Calculated properties

Task: estimate the HSE06 result for interstitial H near the SiO₂/Si(001) interface (0.5 Å from interface 1 into the Si, q = +1: bonded to 2 Si, q = -1: bonded to 1 Si) (remark: one site in one model; its depth differs with its charge; this method missed its lab check).
Answer: 0/-1 trap level above the valence band edge of amorphous SiO₂ 4.44 eV and E_CBM(a-SiO₂) − ε(0/-1) 3.03 eV

Q: What does r²SCAN ΔSCF on r²SCAN+rVV10 geometries give for a surface Hf atom (bonded to 6 O, and to N of the adsorbate; 1.5 Å below the adsorbate-free surface's top heavy atom) beside the adsorbed product of the step O-W(NtBu)2(NMe2)* + H2O → O-W(NtBu)2(OH)* + HNMe2 (earlier: W(NtBu)2(NMe2)2 binds at O-H and loses NMe2 as HNMe2) on hydroxylated (1̄11) surface of monoclinic HfO₂ with 2.3 terminal and 2.3 bridging OH groups per nm² (coverage = 0.76/nm2) (remark: its lab check passed, but had no case like this; its calibration, in a metal, may not carry over; the product may have lower forms; less sure for a transition metal in a compound)?
A: The Hf 4f7/2 core-level binding energy (CLBE, from the surface's pre-adsorption vacuum level, aligned to one measured peak) is 21.55 eV.

Task: estimate the r²SCAN+rVV10 result for Pca2₁ HfO₂ with 6.25% Ba on cation sites, compensated by vacancies on 3.12% of O sites (coherent with the (111) plane of the polar phase at -2% biaxial strain, in its own most stable orientation, one SQS supercell (Hf₃₀Ba₂O₆₂)).
Answer: unit-cell volume per cation site 32.96 Å³ and mean in-plane stress (tensile positive) -8.2 GPa

Q: What does r2SCAN give for a Ga atom (bonded to 4 O; 3.73 Å from the defect) at interstitial H (charge +1; as a hydroxyl; nearest metals Ga at 2.2 Å, Ga at 2.4 Å, Ga at 2.7 Å, Ga at 2.7 Å and Ga at 2.8 Å) in indium gallium oxide (amorphous, 1 In per 2 Ga) (remark: not checked against measurements; a learned potential made the glass; includes a lasting rearrangement of the glass; without the cell's charged background, about 0.2 eV higher per unit of positive charge; with the core hole its sign may differ)?
A: The initial-state Ga 1s core-level shift (CLS) from the mean Ga binding energy in the defect-free film is -0.12 eV and the Ga 1s binding energy shift in the initial-state approximation, relative to the same atom without the defect is 0.04 eV.

Task: estimate the harmonic transition-state theory on optB88-vdW//rev-vdW-DF2 result for the bond scission of adsorbed Al(CH₃)Cl₂ that gives Al(CH₃)Cl* and Cl* on rhodium (100) (remark: the same calculation in rev-vdW-DF2 missed its lab check on barriers).
Answer: 200 °C forward rate constant, log10(k/s⁻¹) 11.5, 300 °C forward rate constant, log10(k/s⁻¹) 11.7, 400 °C forward rate constant, log10(k/s⁻¹) 11.9, log10 of the backward rate constant in site⁻¹ s⁻¹ at 300 °C and unit coverages 8.9 and log10 of the fraction of gas-phase collisions with the surface that lead to reaction at 300 °C 0.0

Task: estimate the harmonic transition-state theory on rev-vdW-DF2 result for the reaction Ir(MeCp)(chd)* → Ir(cyclo[C(CH2)CHCHCHCH])(chd)* + H* on Ir(211) precovered with 7.7 NH per nm² (1.82 nm² cell, chd: 1,3-cyclohexadiene) (remark: this method missed its lab check on clean surfaces' barriers; an adsorbate's ring lies on the surface, and has nearly left its metal; may be too fast, as any rise to the separated fragments isn't counted).
Answer: 200 °C forward rate constant, log10(k/s⁻¹) 3.5, 300 °C forward rate constant, log10(k/s⁻¹) 5.1 and 400 °C forward rate constant, log10(k/s⁻¹) 6.2

Q: What does LAK on r²SCAN geometries give for an O atom (bonded to 1 Ga and 2 Zn; 3.37 Å from the defect) at an O vacancy (charge 0; the missing O was bonded to 1 Ga and 2 Zn; nearest metals Ga at 1.5 Å, Zn at 1.5 Å, Zn at 1.8 Å, Ga at 3.1 Å and Zn at 3.2 Å) in gallium zinc oxide (amorphous, 1 Ga per 5 Zn) (remark: such values missed their lab check; a learned potential made the glass)?
A: The ¹⁷O quadrupolar coupling constant C_Q is 4.41 MHz.

Task: estimate the ωB97M-V/SMD//B3LYP-D4 result for HBr-induced splitting of GaCl₂(H₂O)-NH₂ (GaN model cluster) at its Ga–N bond under aqueous conditions (route starting with metal binding of the new group, in 1 M pre-associated etchant with 3 extra explicit solvent waters) (remark: this method missed its lab check; the metal has fewer neighbors than in many solids, so may react far more easily than its film; the metal may hold too few waters; ωB97M-V's barriers on metals are below measured ones).
Answer: gas-phase electronic contribution to the activation free energy at 25 °C 32.0 kJ mol⁻¹, continuum solvation contribution to the Gibbs energy of activation at 25 °C 21.0 kJ mol⁻¹, thermal enthalpy correction to ΔG‡ (excluding ZPE) at 25 °C -0.7 kJ mol⁻¹ and −TΔS‡ at 25 °C 2.7 kJ mol⁻¹

Task: estimate the HSE06 on r²SCAN geometries result for an In atom (bonded to 6 O; to 5 O without the defect; 3.44 Å from the defect) at an O vacancy holding two H (charge 0; as two H on metals; the missing O was bonded to 1 In and 2 Zn; nearest metals Zn at 2.0 Å, In at 2.1 Å, Zn at 2.3 Å, In at 3.4 Å and In at 3.4 Å) in indium zinc oxide (amorphous, 2 In per 1 Zn) (remark: such values missed their lab check, which had only other elements; a learned potential made the glass).
Answer: ¹¹⁵In NQCC (C_Q) -274 MHz

Q: What does binary-encounter-Bethe (BEB) theory on G0W0 levels//ωB97X-D3(BJ) give for gaseous InH2(tBu) (name: (tert-butyl)dihydridoindium) (remark: not checked against measurements)?
A: The electron impact energy at maximum σ_ion is 72 eV.

Task: estimate the r²SCAN+rVV10 result for one Cs atom on free-standing monolayer 1H-MoTe2 with O in place of one Te of the upper face (where it lands from above).
Answer: QTAIM charge of Cs 0.86 e, Hirshfeld-partitioned spin magnetization on Cs 0.00 Bohr magnetons, total spin moment M_tot 1 Bohr magnetons, shortest Cs–O distance d_min 2.80 Å, shortest Cs–Te distance d_min 3.92 Å and shortest Cs–Mo distance d_min 4.14 Å

Q: What does r²SCAN+rVV10 give for the reaction Ba(HCOO)* + F* + HCOOH(g) → Ba(HCOO)2* + HF(g) at a top Ba atom (originally bonded to 7 F) on BaF2(111) (1.48 nm² cell) (remark: not checked against measurements)?
A: The ΔE of ligand uptake is 0.15 eV.

Q: What does HSE06 ΔSCF on r²SCAN+rVV10 geometries give for an In atom (in C2H6InO; bonded to O and C, and to 2 O of the surface) of the adsorbed product of the step O-InMe2* + H2O2 → O-InMe(OMe)* + H2O (earlier: InMe3 binds at O-H and loses Me as CH4) on hydroxylated bixbyite In2O3(111), with 3.4 bridging OH per nm² (coverage 0.56 per nm²) (remark: its lab check passed, but had no case like this; its calibration, in a metal, may not carry over; the product may have lower forms)?
A: The In 3d5/2 core-level binding energy (CLBE, from the surface's pre-adsorption vacuum level, aligned to one measured peak) is 449.25 eV.

Task: estimate the r²SCAN+rVV10 result for the ligand transfer F* + AlCl(CH3)2 → Cl* + AlF(CH3)2, which hands Cl to a top Sc atom (originally bonded to 5 F; already with 2 Cl in place of as many F) on 5-coordinated surface site of ScF₃ (100) (periodic surface cell, 1.62 nm² in area) (remark: other bonds change too).
Answer: r(Cl-Sc) at the TS, bond formed 2.48 Å, r(Al-F) at the TS, bond formed 2.08 Å, aluminum-chlorine distance in the transition-state geometry, for the bond that breaks 2.70 Å and lower bound on the barrier's imaginary frequency along the reaction coordinate at the transition state 78 1/cm

Q: What does r²SCAN+rVV10 give for Ru(EtCp)2 adsorbed on θ-TaN(0001), with a full layer of NH in the places of the next N (non-dissociative adsorption, θ = 1.12 nm⁻²) (remark: an idealized termination)?
A: The substrate deformation energy E_def,sub is 0.04 eV, the adsorbate contribution to the deformation energy is 0.01 eV, the adsorbate-slab interaction energy, excluding deformation energies is -0.97 eV and the nonlocal dispersion contribution to the adsorption energy is -0.82 eV.

Task: estimate the LAK on r²SCAN geometries result for a Zn atom (bonded to 4 O; to 5 O without the defect; 2.75 Å from the defect) at an O vacancy (charge +2; the missing O was bonded to 1 Ga and 3 Zn; nearest metals Ga at 2.1 Å, Zn at 2.7 Å, Zn at 2.8 Å, Zn at 2.9 Å and Ga at 3.2 Å) in gallium zinc oxide (amorphous, 1 Ga per 1 Zn) (remark: such values missed their lab check; a learned potential made the glass; includes a lasting rearrangement of the glass).
Answer: C_Q (e²qQ/h) of ⁶⁷Zn 15.6 MHz

Task: estimate the rev-vdW-DF2 result for the CH₃C(O)CHC(CH₂)O* → CH₃CCHC(CH₂)O* + O* step on a η2-CuAl(001) slab with Al/Cu termination, Miller indices referred to axes b < c < a (remark: not checked against measurements).
Answer: reaction energy with each species adsorbed separately -0.13 eV

Task: estimate the r2SCAN result for W substituting for Al at the Σ5 (310)[001] symmetric tilt grain boundary in θ-CuAl2 (with 1.1 solute atoms per square nanometre) (remark: may include another fault beside the boundary).
Answer: smallest distance between an tungsten atom and any aluminum atom 2.61 Å, smallest distance between an tungsten atom and any copper atom 2.72 Å and change in grain boundary normal expansion with respect to the clean boundary 0.02 Å

Task: estimate the r2SCAN result for interstitial iron (Feᵢ) diffusion in alpha-quartz GeO₂ (space group P3₁21, trigonal) (path: the lowest for long-range travel along one line, charge +2) (remark: a rival form or path lies close; the supercell may bias an open shell's anisotropy; not checked against measurements).
Answer: lowest eigenvalue of the saddle-point elastic dipole tensor relative to the orientation-averaged ground state (positive for lattice expansion) -1.2 eV, intermediate principal component of the activation elastic dipole, saddle point minus orientation-averaged ground state (positive if it expands the crystal) -0.7 eV and largest eigenvalue of ΔPij = Pij(saddle) − ⟨Pij(ground state)⟩ averaged over orientations (positive for lattice expansion) 5.2 eV

Task: estimate the DLPNO-CCSD(T)/CBS//B3LYP-D4 plus ωB97M-V/SMD solvation result for the aqueous cleavage of the Si-H bond of Si(CH3)3-H (a cluster model of hydrogen-rich SiC or SiCO) by water (direct mechanism in pure water, no adduct, 3 extra explicit H2O) (remark: this method missed its lab check; the change with temperature is unreliable).
Answer: log10 of the per-bond transition state theory rate in s⁻¹ at 80 °C in pure H2O -15.7 and log10 of the per-bond transition state theory rate in s⁻¹ at 160 °C in pure H2O -11.5

Q: What does RPBE + harmonic transition-state theory on rescaled r²SCAN geometries and vibrations give for interstitial chlorine (Clᵢ) diffusion in NTi₂ (space group P4₂/mnm, tetragonal) (in its stable configuration Cl displaces N and occupies its site, along [001], where diffusion is fastest) (remark: not checked against measurements; the lowest interstitial has a host atom off its site, which may take a high barrier to reach; in the undisturbed crystal it would dissolve less, bind to vacancies more strongly and perhaps move faster; one saddle of the network is mostly a move of host atoms, with an assumed prefactor; reaching this path from the most stable site may cost more)?
A: The base-10 logarithm of the diffusivity D (m²/s) at 100 °C is -10.5, the base-10 logarithm of the diffusivity D (m²/s) at 400 °C is -9.1, the base-10 logarithm of the diffusivity D (m²/s) at 800 °C is -8.4, the apparent activation energy of the diffusion coefficient at 400 °C is 0.23 eV and the log10 of the diffusion pre-exponential factor D0 (m²/s) at 400 °C is -7.3.

Q: What does DD-PBE0 on HSE06 geometries give for a lithium–hydrogen defect pair (Li_Al–Hᵢ) in wurtzite AlN (net charge +1, S = 1 spin state, roughly Cs-symmetric) (remark: the ground state is unsure)?
A: The sum of Al atomic spin populations is 0.01 electrons, the sum of H atomic spin populations is 0.01 electrons, the sum of Li atomic spin populations is 0.09 electrons and the sum of N atomic spin populations is 1.90 electrons.

Task: estimate the r2SCAN result for GaSb (space group F4̄3m, cubic) (compression ∥ [111], all other σij = 0) (remark: past the first instability in r2SCAN).
Answer: relative volume change at 16% compressive strain -7.9 %, relative volume change at 18% compressive strain -8.9 % and relative volume change at 20% compressive strain -9.4 %

Q: What does r²SCAN ΔSCF on r²SCAN+rVV10 geometries give for a surface Al atom (bonded to 4 O and F, and to F of the adsorbate; 3.2 Å below the adsorbate-free surface's top heavy atom) beside reacted F2 (split into 2 × F (on Al)) on amorphous Al₂O₃ with 7.2 F atoms/nm² (coverage = 0.90/nm2) (remark: its lab check passed, but had no case like this; one small patch, and a learned potential made the glass; the surface is metastable, as it has a lower form; other products may be lower)?
A: The Al 2p3/2 relative binding energy (substrate line set to zero) is -0.21 eV, the initial-state component of the Al 2p3/2 binding energy shift with respect to the substrate line is -0.37 eV and the final-state (screening) contribution to the Al 2p3/2 binding energy shift from the substrate line is 0.16 eV.